Within DFT-LDA, an ultrathin sheet of BiSnSbTe4 (R3m) (1L) is found to have a cleavage energy of 0.4 J/m2.